Computed values

Task: estimate the r²SCAN+rVV10 result for CF2 adsorbed on hydroxylated monoclinic HfO2(-111), with 2.3 terminal OH and 2.3 bridging OH per nm² (coverage 0.76 per nm², intact) (remark: at best metastable, as a reacted form is lower in r2SCAN+rVV10; a bond of the surface opens).
Answer: d_min(F_ads-Hf_surf) 2.61 Å, d_min(C_ads-Hf_surf) 2.35 Å, d_min(C_ads-O_surf) 1.39 Å and largest change in C-F bond length on adsorption 0.128 Å